Calculated properties

Formula & Symmetry & Case & Method & Remark & Result \\
\hline
HgMg6S6Se & R3m & - & PBEsol & - & me* 0.22 m_0 \\
Mg3RbCs2H9 & R-3m & - & LDA & - & E_f -0.4 eV per atom \\
RbC2N2Br & C2/m & -1.5% biaxial strain in the (001) plane & GW (G0W0@HSE06) & - & theoretical minimum direct energy gap 8.782 eV \\
MgCaAuAg & F-43m & - & HISS & - & incompressibility 54 GPa \\
NaYIn2Cl6 & R3 & on the lattice of NaScIn2Cl6 & DD-PBE0 & - & theoretical bandgap energy 5.2 eV \\
NbTi3CN3 & P4/mmm & - & r²SCAN & - & near-Fermi-level density of states (DOS, window half-width ≈ 0.2 eV) 0.387 states/eV per atom \\
AuAlSe2 & P42/m & - & LDA & - & Debye temperature (elastic) 128.4 K \\
Fe5W3 & P4/mmm & at 4.5 GPa & r²SCAN & - & lowest optical phonon frequency at Γ (imaginary shown as negative) 83.94 cm-1 \\
ZrCaB4 & P6/mmm & - & HSEsol+SOC & - & lowest optical phonon frequency at Γ (imaginary shown as negative) 200.4 cm-1 \\
Zn4CaBa3Ge4 & C2/m & - & HISS & - & near-Fermi-level density of states (DOS, window half-width ≈ 0.4 eV) 0.135 states/eV per atom; E_mix (ref. BaZnGe and CaZnGe, both P63/mmc) 16.15 meV per atom \\
NbMoPt6 & P-6m2 & - & r²SCAN & - & density 18.26 g cm⁻³; mean nearest-neighbor separation 2.730 Å; a-axis lattice constant 5.543 Å; c lattice constant 4.645 Å; mean separation ⟨d⟩ between molybdenum and its 12 closest neighbors 2.784 Å; mean separation ⟨d⟩ between niobium and its 12 closest neighbors 2.790 Å \\
VAlNaO4 & I-4 & - & HSE06 & - & theoretical bandgap energy 2.6 eV \\
Zn7MgS6Se2 & P3m1 & - & r²SCAN & - & density 4.168 g cm⁻³; mean nearest-neighbor separation 2.353 Å; a-axis lattice constant 3.881 Å; c lattice constant 25.43 Å; mean distance between the magnesium site and the 4 closest atoms 2.416 Å \\
PdPtRhHf & Pmmm & - & SevenNet-l3i5 (machine-learned potential) & - & atomic volume 16 Å^3/atom \\
GaMnO3 & P63/mmc & - & HSE06 & - & net spin moment 0.8 μ_B/atom \\
Ac4Se3SBr4 & I-42m & - & r²SCAN & - & direction-averaged optical dielectric constant 4.640; zero-frequency electronic refractive index (directional average) 2.154; birefringence (ne − no) -0.113 \\
Cd2SnPbPSb3 & P1 & - & PBEsol & - & atomic volume 32 Å^3/atom \\
InNaS2 & I-42d & - & TM & doubtful: it relaxed to a cell whose proportions differ from the given one's by over 8% & me* 0.27 m_0 \\
AlZr4AsN2 & P-6m2 & on the lattice of Ti4AlAsN2 & HSE06 & - & near-Fermi-level density of states (DOS, window half-width ≈ 0.2 eV) 0.248 states/eV per atom \\
Al2PNbO8 & Cmmm & - & PBEsol & without LO-TO splitting & ω_max(Γ) 896 cm-1 \\
BiAgBaSe3 & P21/m & - & MACE-MPA-0+D3(BJ) (machine-learned potential) & - & Voigt–Reuss–Hill shear modulus 18.67 GPa; Hill-averaged Young's modulus 48.34 GPa; VRH Poisson's ratio 0.295; polycrystalline longitudinal elastic wave velocity vl 3.084 km/s; polycrystalline transverse sound velocity 1.663 km/s; Debye temperature (elastic) 181.3 K \\
HgCaF4 & P4/nmm & 2 + 2 superlattice & PBEsol & - & static relative permittivity 9 \\
WHfN & P31m & - & HSE06 & - & theoretical bandgap energy 0.0 eV \\
Co2Mo2W & I4mm & - & HSE06 & - & net spin moment 0.5 μ_B/atom \\
NaKSbH & P3m1 & - & r2SCAN+D3(BJ)-ATM & - & mh* (harmonic average over directions) 0.706 m_0 \\
AlAuS2 & P2/c & +2.25% uniaxial strain along [001], other dimensions held & DD-PBE0 & - & theoretical minimum direct energy gap 2.331 eV \\
AlScN2 & Pmmn & - & r²SCAN & - & atomic volume 10 Å^3/atom \\
K2SeI4 & I4/mmm & - & r2SCAN-L & - & E_f -1.1 eV per atom \\
Hf6Ga2C & P4/mmm & - & PBEsol & - & theoretical bandgap energy 0.0 eV \\
MgCaLi2Br4Cl2 & P1 & -2% uniaxial strain along [010] & PBEsol & without LO-TO splitting & ω_max(Γ) 302 cm-1 \\
EuOH & R-3m & -4.5% biaxial strain in the (0001) plane, other dimensions held & r2SCANh & - & net spin moment 2.0 μ_B/atom \\
VSi & P213 & - & OFR2 & - & near-Fermi-level density of states (DOS, window half-width ≈ 0.2 eV) 0.479 states/eV per atom \\